Computed values

DFT-r2SCAN predicts that SrAlBi2 (P4/mmm, No. 123) has a calculated density of 7.471 g cm⁻³, an average distance from each atom to its closest neighbor of 3.451 angstrom, a cell parameter a of 4.973 angstrom, a lattice parameter c of 4.787 angstrom and a mean Al–neighbor distance (12 nearest neighbors) of 3.473 angstrom. DFT-r2SCAN gives Y4N (C2/c, No. 15) a calculated density of 4.292 g cm⁻³, an average distance from each atom to its closest neighbor of 2.221 angstrom, a cell parameter a of 10.06 angstrom, a b-axis lattice constant of 5.900 angstrom, a lattice parameter c of 10.18 angstrom and a β angle of the conventional unit cell of 108.8 deg. DFT-r2SCAN gives WPtRhCo (Ama2, No. 40) (superlattice with 1/1 periodicity) a calculated density of 16.28 g cm⁻³, an average distance from each atom to its closest neighbor of 2.605 angstrom, a cell parameter a of 4.373 angstrom, a b-axis lattice constant of 9.316 angstrom, a lattice parameter c of 5.415 angstrom and a mean Rh–neighbor distance (12 nearest neighbors) of 2.694 angstrom. DFT-PBEsol gives AuInGeSe2S2 (P-4, No. 81) (superlattice with 2/2 periodicity) a calculated density of 6.095 g cm⁻³, an average distance from each atom to its closest neighbor of 2.365 angstrom, a cell parameter a of 5.522 angstrom, a lattice parameter c of 10.84 angstrom, a mean Se–neighbor distance (3 nearest neighbors) of 2.536 angstrom and a mean S–neighbor distance (3 nearest neighbors) of 2.404 angstrom. DFT-r2SCAN predicts that Zn2VSe2S2 (P-4) (2 + 2 superlattice) has a calculated density of 4.236 g cm⁻³, an average distance from each atom to its closest neighbor of 2.311 angstrom, a cell parameter a of 5.433 angstrom, a lattice parameter c of 10.72 angstrom, a mean Se–neighbor distance (3 nearest neighbors) of 2.413 angstrom and a mean S–neighbor distance (3 nearest neighbors) of 2.306 angstrom. r2SCAN+D3(BJ) predicts that TaNbS4 (P-3m1, No. 164) (superlattice with 4/4 periodicity) has a calculated density of 5.798 g cm⁻³, an average distance from each atom to its closest neighbor of 2.469 angstrom, a cell parameter a of 3.326 angstrom, a lattice parameter c of 48.10 angstrom, a mean Ta–neighbor distance (6 nearest neighbors) of 2.467 angstrom and a mean Nb–neighbor distance (6 nearest neighbors) of 2.470 angstrom. r2SCAN+rVV10 predicts that HfNbSeSTe2 (P3m1, No. 156) (superlattice with 1/1 periodicity) has a calculated density of 6.951 g cm⁻³, an average distance from each atom to its closest neighbor of 2.663 angstrom, a cell parameter a of 3.684 angstrom, a lattice parameter c of 12.96 angstrom, a mean S–neighbor distance (3 nearest neighbors) of 2.510 angstrom and a mean Se–neighbor distance (3 nearest neighbors) of 2.633 angstrom. DFT-HSE06 gives Zn2Cd2S2SeTe (C2, No. 5) (superlattice with 1/1 periodicity) a calculated density of 5.090 g cm⁻³, an average distance from each atom to its closest neighbor of 2.469 angstrom, a cell parameter a of 8.267 angstrom, a b-axis lattice constant of 11.86 angstrom, a lattice parameter c of 5.858 angstrom and a β angle of the conventional unit cell of 134.7 deg. DFT-PBEsol gives Rh6CoNi (Pmma, No. 51) (superlattice with 2/2 periodicity) a calculated density of 11.84 g cm⁻³, an average distance from each atom to its closest neighbor of 2.619 angstrom, a cell parameter a of 5.266 angstrom, a b-axis lattice constant of 3.716 angstrom, a lattice parameter c of 10.53 angstrom and a mean Co–neighbor distance (12 nearest neighbors) of 2.628 angstrom. DFT-r2SCAN gives Ag2B (P63/mmc, No. 194) a calculated density of 8.822 g cm⁻³, an average distance from each atom to its closest neighbor of 2.291 angstrom, a cell parameter a of 3.053 angstrom, a lattice parameter c of 10.56 angstrom and a mean Ag–neighbor distance (3 nearest neighbors) of 2.291 angstrom. DFT-r2SCAN gives Ag2SnAsP (P2/m) (1 + 1 superlattice) a calculated density of 7.102 g cm⁻³, an average distance from each atom to its closest neighbor of 2.674 angstrom, a cell parameter a of 7.096 angstrom, a b-axis lattice constant of 4.016 angstrom, a lattice parameter c of 7.225 angstrom and a β angle of the conventional unit cell of 90.28 deg. DFT-PBEsol gives Mn4Al2InGa (P4/mmm, No. 123) (superlattice with 2/2 periodicity) a calculated density of 6.983 g cm⁻³, an average distance from each atom to its closest neighbor of 2.632 angstrom, a cell parameter a of 3.888 angstrom, a lattice parameter c of 14.42 angstrom, a mean In–neighbor distance (12 nearest neighbors) of 2.730 angstrom and a mean Ga–neighbor distance (12 nearest neighbors) of 2.639 angstrom. DFT-r2SCAN gives Nb2NiPt (Pmm2, No. 25) (superlattice with 3/3 periodicity) a calculated density of 11.99 g cm⁻³, an average distance from each atom to its closest neighbor of 2.677 angstrom, a cell parameter a of 2.758 angstrom, a b-axis lattice constant of 13.43 angstrom, a lattice parameter c of 4.929 angstrom and a mean Pt–neighbor distance (12 nearest neighbors) of 2.812 angstrom. DFT-r2SCAN predicts that PdPtTe2 (P-6m2, No. 187) (superlattice with 2/2 periodicity) has a calculated density of 10.59 g cm⁻³, an average distance from each atom to its closest neighbor of 2.801 angstrom, a cell parameter a of 4.199 angstrom, a lattice parameter c of 11.44 angstrom, a mean Pt–neighbor distance (8 nearest neighbors) of 2.820 angstrom and a mean Pd–neighbor distance (8 nearest neighbors) of 2.831 angstrom. DFT-HSE06 predicts that CsK2Au3As2 (R-3m, No. 166) has a calculated density of 6.609 g cm⁻³, an average distance from each atom to its closest neighbor of 2.905 angstrom, a cell parameter a of 6.320 angstrom, a lattice parameter c of 20.74 angstrom and a mean K–neighbor distance (14 nearest neighbors) of 3.697 angstrom. DFT-r2SCAN predicts that Ti2TaMoGeSi (P4mm, No. 99) (superlattice with 1/1 periodicity) has a calculated density of 8.476 g cm⁻³, an average distance from each atom to its closest neighbor of 2.593 angstrom, a cell parameter a of 3.579 angstrom, a lattice parameter c of 7.239 angstrom, a mean Ta–neighbor distance (5 nearest neighbors) of 2.637 angstrom and a mean Mo–neighbor distance (5 nearest neighbors) of 2.636 angstrom.